DFT results

[r2SCAN+rVV10] C15H7NO3S [P-1]: Vzz at the N nucleus = -2.47 ×10²¹ V/m², EFG asymmetry (N) = 0.08, N quadrupolar coupling constant CQ (absolute value) = 1.22 MHz, highest N NQR frequency = 0.938 MHz, Vzz at the S nucleus = 17.5 ×10²¹ V/m², EFG asymmetry (S) = 0.86
[r²SCAN] MgZn6Ga8 [R-3]: Vzz at the Mg nucleus = 0.67 ×10²¹ V/m², EFG asymmetry (Mg) = 0.00, Mg quadrupolar coupling constant CQ (absolute value) = 3.22 MHz, highest Mg NQR frequency = 0.967 MHz, Vzz at the Zn nucleus = 2.68 ×10²¹ V/m², EFG asymmetry (Zn) = 0.78
[r²SCAN] Ti3Fe4Zn [P4/mmm]: Vzz at the Zn nucleus = -0.75 ×10²¹ V/m², EFG asymmetry (Zn) = 0.00, Zn quadrupolar coupling constant CQ (absolute value) = 2.22 MHz, highest Zn NQR frequency = 0.667 MHz
[r2SCAN+rVV10] MnAl2Te4 [Pnma]: Vzz at the Mn nucleus = -1.13 ×10²¹ V/m², EFG asymmetry (Mn) = 0.32, Mn quadrupolar coupling constant CQ (absolute value) = 9.04 MHz, highest Mn NQR frequency = 2.66 MHz